{"formula": "SrSn2O3", "sg": "P21/m", "xc": "GGA-PBEsol", "average of the 4 shortest interatomic distances from the Sr site [Å]": 2.454}